Task: estimate the evGW@r2SCAN result for Cs₃SF in Pm3̄m, no. 221 (cell parameters taken from Rb₃SF) (remark: doubtful: the result may have an error that comes from the set-up or the analysis).
Answer: lowest photon energy hν with α ≥ 10 μm⁻¹ 5.339 eV, power reflection coefficient at 589 nm 8.872 %, refractive index at a wavelength of 589 nm 1.849, refractive index at a wavelength of 193 nm 2.444 and imaginary part of the refractive index at 193 nm 0.682